formula  symmetry  system  method  remark  energy of substitution [eV]
Ba2HgSbBi  Cmc21  S substituting for Sb, 1 in 6  r2SCAN+rVV10  doubtful: it includes the strain energy of another functional's geometry  -1.7
trigonal TiMo2Se6  P3m1  Te_{Se} center (site 6 of 6), 1 in 24  r2SCAN+rVV10  -  0.7
NiAs-type TiSe  -  Hf_{Ti} center, 1 in 18  BEEF-vdW  doubtful: it includes the strain energy of another functional's geometry  0.2
tetragonal ordered Sn0.2Ge0.8  I4_1/a  In_{Sn} center, 1 in 6  LDA+SOC  doubtful: it includes the strain energy of another functional's geometry  0.3